First-principles data

According to r2SCAN, warwickite MgGaO(BO₃) has an energy above the convex hull of 0.0 meV atom⁻¹, an energy of cohesion of 5.74 eV per atom and a ρ_calc of 4.27 g cm⁻³.
According to r2SCAN+rVV10, BaCuPuTe3 [Cmcm] has an energy above the convex hull of 0.0 meV atom⁻¹, an energy of cohesion of 4.28 eV per atom and a ρ_calc of 7.21 g cm⁻³.